Q: What does r2SCAN + T-matrix and Boltzmann transport give for Pd on Ga's site in β-Ga2O3 [C2/m] (octahedral Ga site, charge +1, no free-carrier scattering, averaged over directions) (remark: this method missed its lab check on dopants that give free carriers; the defect's scattering is probably a little low)?
A: The lattice thermal conductivity at room temperature for a defect concentration of 1 × 10¹⁷ cm⁻³ is 18.7 W/(m K), the phononic thermal conductivity at room temperature with 1 × 10¹⁸ defects per cubic centimeter is 18.7 W/(m K), the lattice thermal conductivity (LTC) with 1 × 10^19 defects/cm^3 at room temperature is 18.6 W/(m K), the lattice contribution to the thermal conductivity at room temperature with 1 × 10²⁰ defects per cm³ is 17.7 W/(m K) and the phonon thermal conductivity at room temperature and a defect density of 1 × 10²¹ cm⁻³ is 13.1 W/(m K).

Q: What does HSE06 (partly with r2SCAN force constants) + T-matrix and Boltzmann transport give for Cd replacing C in 4H-SiC [No. 186] (4H polytype, hexagonal (h) C site, neutral, 2 unpaired electrons, averaged over directions) (remark: the same calculation in r2SCAN missed its lab check; leaves out scattering by the defect's spin or reorientation; from a small supercell, whose images affect the defect strongly)?
A: The lattice thermal conductivity at room temperature for a defect concentration of 1 × 10¹⁷ cm⁻³ is 467 W/(m K), the phononic thermal conductivity at room temperature with 1 × 10¹⁸ defects per cubic centimeter is 439 W/(m K), the lattice thermal conductivity (LTC) with 1 × 10^19 defects/cm^3 at room temperature is 313 W/(m K) and the lattice contribution to the thermal conductivity at room temperature with 1 × 10²⁰ defects per cm³ is 124 W/(m K).

Q: What does PBEsol (partly with r2SCAN force constants) + T-matrix and Boltzmann transport give for a vacancy on O's site in monoclinic ZrO2 [P21/c] (threefold O site, neutral, 1e20 defects/cm³, axes a < b < c) (remark: the same calculation in r2SCAN missed its lab check; the change in the bonds probably reaches beyond the atoms calculated; the host's anharmonic force constants fit less well than usual; a lower structure may have been missed; this charge state may not be the stable one)?
A: The κL along a at room temperature is 9.48 W/(m K), the lattice contribution to the thermal conductivity along [010] at room temperature is 10.9 W/(m K) and the κ_lat normal to the ab plane at room temperature is 8.41 W/(m K).

Q: What does HSE06 (partly with r2SCAN force constants) + T-matrix and Boltzmann transport give for interstitial Na in wurtzite ZnO [P63mc] (charge +1, no free-carrier scattering, 1e20 defects/cm³) (remark: the same calculation in r2SCAN missed its lab check on dopants that give free carriers; the defect's scattering is probably a little low)?
A: The in-plane (⊥ c) lattice thermal conductivity at room temperature is 38.8 W/(m K) and the lattice thermal conductivity along the c axis at room temperature is 40.0 W/(m K).

Task: estimate the PBEsol (partly with r2SCAN force constants) + T-matrix and Boltzmann transport result for Si replacing N in w-AlN (charge +1, 2 unpaired electrons, no free-carrier scattering, 1e20 defects/cm³) (remark: the same calculation in r2SCAN missed its lab check on dopants that give free carriers; the defect's scattering is probably a little low; leaves out scattering by the defect's spin or reorientation; from a small supercell, whose images affect the defect strongly; sensitive to a small gap between the defect's levels).
Answer: in-plane (⊥ c) lattice thermal conductivity at room temperature 66.6 W/(m K) and lattice thermal conductivity along the c axis at room temperature 77.5 W/(m K)

Q: What does r2SCAN + T-matrix and Boltzmann transport give for Si replacing Zn in ZnTe [No. 216] (neutral, Si relaxed off the site, like an interstitial beside a vacancy, 1e20 defects/cm³) (remark: this method missed its lab check)?
A: The κL (300 K, boundary MFP 20 nm) is 2.26 W/(m K), the κL (300 K, boundary MFP 100 nm) is 4.08 W/(m K) and the κL (300 K, boundary MFP 1000 nm) is 7.35 W/(m K).

Q: What does r2SCAN + T-matrix and Boltzmann transport give for La replacing B in BN [No. 216] (charge +2, no free-carrier scattering) (remark: this method missed its lab check on dopants that give free carriers; the defect's scattering is probably a little low)?
A: The lattice thermal conductivity at room temperature for a defect concentration of 1 × 10¹⁷ cm⁻³ is 807 W/(m K), the phononic thermal conductivity at room temperature with 1 × 10¹⁸ defects per cubic centimeter is 765 W/(m K), the lattice thermal conductivity (LTC) with 1 × 10^19 defects/cm^3 at room temperature is 593 W/(m K) and the lattice contribution to the thermal conductivity at room temperature with 1 × 10²⁰ defects per cm³ is 245 W/(m K).

Q: What does PBEsol (partly with r2SCAN force constants) + T-matrix and Boltzmann transport give for K replacing Si in β-Si3N4 (charge -3, K relaxed off the site, like an interstitial beside a vacancy, no free-carrier scattering, 1e20 defects/cm³, averaged over directions) (remark: the same calculation in r2SCAN missed its lab check on dopants that give free carriers; the defect's scattering is probably a little low; this method makes the pure crystal's conductivity far too high; rough, as a distortion around the defect is nearly unstable)?
A: The lattice thermal conductivity at room temperature with defect scattering from force-constant changes only is 65.2 W/(m K).

Q: What does PBEsol (partly with r2SCAN force constants) + T-matrix and Boltzmann transport give for Fe in an interstitial position in zinc-blende ZnSe [No. 216] (charge +1, 3 unpaired electrons, no free-carrier scattering, 1e20 defects/cm³) (remark: the same calculation in r2SCAN missed its lab check on dopants that give free carriers; the defect's scattering is probably a little low; leaves out scattering by the defect's spin or reorientation)?
A: The lattice thermal conductivity at room temperature with defect scattering from force-constant changes only (defect mass neglected) is 12.6 W/(m K).

Task: estimate the r2SCAN + T-matrix and Boltzmann transport result for Mn on Ga's site in zinc-blende GaSb [F-43m] (charge -1, 5 unpaired electrons, no free-carrier scattering, 1e20 defects/cm³) (remark: this method missed its lab check on dopants that give free carriers; the defect's scattering is probably a little low; leaves out scattering by the defect's spin or reorientation).
Answer: lattice thermal conductivity at room temperature with defect scattering from force-constant changes only 22.0 W/(m K)

Q: What does PBEsol (partly with r2SCAN force constants) + T-matrix and Boltzmann transport give for Re on In's site in ZnInGaO4 [R3m] (ordered model, charge +1, 3 unpaired electrons, no free-carrier scattering, 1e20 defects/cm³, averaged over directions) (remark: the same calculation in r2SCAN missed its lab check on dopants that give free carriers; leaves out scattering by the defect's spin or reorientation; the real, disordered material conducts heat much less well)?
A: The κ_lat at room temperature with the defects modeled as pure mass disorder is 21.0 W/(m K).

Task: estimate the PBEsol (partly with r2SCAN force constants) + T-matrix and Boltzmann transport result for Mo on Al's site in AlSb [F-43m] (charge +1, 2 unpaired electrons, no free-carrier scattering) (remark: the same calculation in r2SCAN missed its lab check on dopants that give free carriers; the defect's scattering is probably a little low; leaves out scattering by the defect's spin or reorientation).
Answer: lattice thermal conductivity at room temperature for a defect concentration of 1 × 10¹⁷ cm⁻³ 40.7 W/(m K), phononic thermal conductivity at room temperature with 1 × 10¹⁸ defects per cubic centimeter 40.2 W/(m K), lattice thermal conductivity (LTC) with 1 × 10^19 defects/cm^3 at room temperature 35.9 W/(m K), lattice contribution to the thermal conductivity at room temperature with 1 × 10²⁰ defects per cm³ 21.6 W/(m K) and phonon thermal conductivity at room temperature and a defect density of 1 × 10²¹ cm⁻³ 8.38 W/(m K)

Q: What does r2SCAN + T-matrix and Boltzmann transport give for P in an interstitial position in zinc-blende GeSi (ordered model, charge -1, no free-carrier scattering) (remark: this method missed its lab check on dopants that give free carriers; the real, disordered material conducts heat much less well)?
A: The lattice thermal conductivity at room temperature for a defect concentration of 1 × 10¹⁷ cm⁻³ is 126 W/(m K), the phononic thermal conductivity at room temperature with 1 × 10¹⁸ defects per cubic centimeter is 116 W/(m K), the lattice thermal conductivity (LTC) with 1 × 10^19 defects/cm^3 at room temperature is 79.5 W/(m K) and the lattice contribution to the thermal conductivity at room temperature with 1 × 10²⁰ defects per cm³ is 29.9 W/(m K).

Q: What does HSE06 (partly with r2SCAN force constants) + T-matrix and Boltzmann transport give for Be at a substitutional site in diamond (C) (charge +1, 3 unpaired electrons, no free-carrier scattering, 1e20 defects/cm³) (remark: the same calculation in r2SCAN missed its lab check on dopants that give free carriers; leaves out scattering by the defect's spin or reorientation; from a small supercell, whose images affect the defect strongly)?
A: The κ_lat at room temperature with the defects modeled as pure mass disorder is 2430 W/(m K) and the lattice thermal conductivity at room temperature with defect scattering from force-constant changes only is 948 W/(m K).

Q: What does HSE06 (partly with r2SCAN force constants) + T-matrix and Boltzmann transport give for B replacing Hf in baddeleyite-type HfO2 (charge +3, B relaxed off the site, like an interstitial beside a vacancy, no free-carrier scattering, averaged over directions) (remark: the same calculation in r2SCAN missed its lab check on dopants that give free carriers; the defect's scattering is probably a little low; the host's anharmonic force constants fit less well than usual)?
A: The lattice thermal conductivity at room temperature for a defect concentration of 1 × 10¹⁷ cm⁻³ is 13.0 W/(m K), the phononic thermal conductivity at room temperature with 1 × 10¹⁸ defects per cubic centimeter is 13.0 W/(m K), the lattice thermal conductivity (LTC) with 1 × 10^19 defects/cm^3 at room temperature is 12.4 W/(m K), the lattice contribution to the thermal conductivity at room temperature with 1 × 10²⁰ defects per cm³ is 9.01 W/(m K) and the phonon thermal conductivity at room temperature and a defect density of 1 × 10²¹ cm⁻³ is 4.05 W/(m K).

Task: estimate the PBEsol (partly with r2SCAN force constants) + T-matrix and Boltzmann transport result for Nb on Ga's site in wurtzite GaN [P63mc] (charge +1, 1 unpaired electron, no free-carrier scattering, averaged over directions) (remark: the same calculation in r2SCAN missed its lab check on dopants that give free carriers; the defect's scattering is probably a little low; leaves out scattering by the defect's spin or reorientation; from a small supercell, whose images affect the defect strongly; sensitive to a small gap between the defect's levels).
Answer: lattice thermal conductivity at room temperature for a defect concentration of 1 × 10¹⁷ cm⁻³ 224 W/(m K), phononic thermal conductivity at room temperature with 1 × 10¹⁸ defects per cubic centimeter 218 W/(m K), lattice thermal conductivity (LTC) with 1 × 10^19 defects/cm^3 at room temperature 187 W/(m K), lattice contribution to the thermal conductivity at room temperature with 1 × 10²⁰ defects per cm³ 104 W/(m K) and phonon thermal conductivity at room temperature and a defect density of 1 × 10²¹ cm⁻³ 33.2 W/(m K)

Q: What does HSE06 (partly with r2SCAN force constants) + T-matrix and Boltzmann transport give for Cl replacing As in cubic BAs (charge +2, no free-carrier scattering) (remark: the same calculation in r2SCAN missed its lab check on dopants that give free carriers; from a small supercell, whose images affect the defect strongly; rough, as an atom is too loosely held to be harmonic)?
A: The lattice thermal conductivity at room temperature for a defect concentration of 1 × 10¹⁷ cm⁻³ is 1580 W/(m K), the phononic thermal conductivity at room temperature with 1 × 10¹⁸ defects per cubic centimeter is 1280 W/(m K), the lattice thermal conductivity (LTC) with 1 × 10^19 defects/cm^3 at room temperature is 483 W/(m K) and the lattice contribution to the thermal conductivity at room temperature with 1 × 10²⁰ defects per cm³ is 98.9 W/(m K).

Task: estimate the HSE06 (partly with r2SCAN force constants) + T-matrix and Boltzmann transport result for Si replacing In in wurtzite InN (charge +1, no free-carrier scattering, averaged over directions) (remark: the same calculation in r2SCAN missed its lab check on dopants that give free carriers; the defect's scattering is probably a little low).
Answer: lattice thermal conductivity at room temperature for a defect concentration of 1 × 10¹⁷ cm⁻³ 132 W/(m K), phononic thermal conductivity at room temperature with 1 × 10¹⁸ defects per cubic centimeter 129 W/(m K), lattice thermal conductivity (LTC) with 1 × 10^19 defects/cm^3 at room temperature 111 W/(m K), lattice contribution to the thermal conductivity at room temperature with 1 × 10²⁰ defects per cm³ 66.6 W/(m K) and phonon thermal conductivity at room temperature and a defect density of 1 × 10²¹ cm⁻³ 25.6 W/(m K)

Q: What does HSE06 (partly with r2SCAN force constants) + T-matrix and Boltzmann transport give for Zn replacing In in bixbyite In2O3 [No. 206] (C2-symmetric In site, charge +3, 2 unpaired electrons, no free-carrier scattering, 1e20 defects/cm³) (remark: the same calculation in r2SCAN missed its lab check on dopants that give free carriers; the defect's scattering is probably a little low; leaves out scattering by the defect's spin or reorientation; rough, as an atom is too loosely held to be harmonic)?
A: The lattice thermal conductivity at room temperature with defect scattering from force-constant changes only is 8.49 W/(m K).

Task: estimate the PBEsol (partly with r2SCAN force constants) + T-matrix and Boltzmann transport result for Bi replacing Mg in B1 MgO (charge +3, no free-carrier scattering, 1e20 defects/cm³) (remark: the same calculation in r2SCAN missed its lab check on dopants that give free carriers; the defect's scattering is probably a little low).
Answer: lattice thermal conductivity at room temperature with defect scattering from force-constant changes only 43.3 W/(m K)

Q: What does r2SCAN + T-matrix and Boltzmann transport give for interstitial Fe in alpha-Al2O3 [R-3c] (charge +1, 3 unpaired electrons, no free-carrier scattering, 1e20 defects/cm³, averaged over directions) (remark: this method missed its lab check on dopants that give free carriers; the defect's scattering is probably a little low; leaves out scattering by the defect's spin or reorientation)?
A: The κL (300 K, boundary MFP 20 nm) is 10.5 W/(m K), the κL (300 K, boundary MFP 100 nm) is 16.0 W/(m K) and the κL (300 K, boundary MFP 1000 nm) is 23.1 W/(m K).

Q: What does HSE06 (partly with r2SCAN force constants) + T-matrix and Boltzmann transport give for Se at a substitutional site in c-Si (neutral) (remark: the same calculation in r2SCAN missed its lab check; rough, as it's largely extrapolated to long waves; rough, as its electronic state depends on the k-points; the force constants are rough)?
A: The phonon thermal conductivity at room temperature and a defect density of 1 × 10²¹ cm⁻³ is 24.1 W/(m K).

Task: estimate the PBEsol (partly with r2SCAN force constants) + T-matrix and Boltzmann transport result for H replacing P in cubic BP (charge -1, 1 unpaired electron, H relaxed off the site, no free-carrier scattering) (remark: the same calculation in r2SCAN missed its lab check on dopants that give free carriers; leaves out scattering by the defect's spin or reorientation; rough, as it's largely extrapolated to long waves; from a small supercell, whose images affect the defect strongly).
Answer: phonon thermal conductivity at room temperature and a defect density of 1 × 10²¹ cm⁻³ 37.5 W/(m K)

Task: estimate the HSE06 (partly with r2SCAN force constants) + T-matrix and Boltzmann transport result for Cr at a substitutional site in α-Ge (neutral, 2 unpaired electrons, 1e20 defects/cm³) (remark: the same calculation in r2SCAN missed its lab check; leaves out scattering by the defect's spin or reorientation; from a small supercell, whose images affect the defect strongly).
Answer: κL (300 K, boundary MFP 20 nm) 6.84 W/(m K), κL (300 K, boundary MFP 100 nm) 12.9 W/(m K) and κL (300 K, boundary MFP 1000 nm) 21.2 W/(m K)